Calculated properties

With HSE06-D3(BJ)//r²SCAN+rVV10 with a CCSD(T) cluster correction, we obtain for the etch step (*O)3SiF + HCOOH(g) → (*O)2SiF(OCHO) + *OH (HCOOH breaking the Si-O back bond) on amorphous SiO2 with 4.1 OH per nm² (at the Si that starts bonded to F at 1.59, O at 1.60, O at 1.61 and O at 1.63 Å, whose 1.63 Å bond breaks, 1.45 nm² cell) (remark: r2SCAN+rVV10 missed its lab check on barriers; one patch of a glass that a learned potential made; one site of one small amorphous model; the reference surface relaxed to a lower form; the surface is metastable, as it has a lower form) an activation energy Ea with respect to the adsorbed reactant state of 1.36 eV, a saddle-point energy relative to the separated-reactant asymptote of 0.55 eV and a backward barrier of 1.40 eV. With HSE06-D3(BJ)//r²SCAN+rVV10, we obtain for the etch step (*Si)SiI3 → *SiI + SiI2(g) (SiI2 leaving) on Si(111), with one H on each top Si atom (1.15 nm² cell) (remark: r2SCAN+rVV10 missed its lab check on barriers) a forward barrier height ΔE‡ of 1.52 eV and an overall energy barrier (largest increase from any state to a subsequent one, including desorption) of 1.89 eV.